Calculations on a Zn atom (bonded to 4 O at 1.94 to 2.10 Å) (the higher in coupling of 2 such) in low-density amorphous InGaZnO4 (5.24 g/cm³) (defect-free, quenched sample 6) with r²SCAN with semicore states (remark: such values missed their lab check; a learned potential made the glass) yield a ⁶⁷Zn quadrupole coupling constant (C_Q) of 27.9 MHz.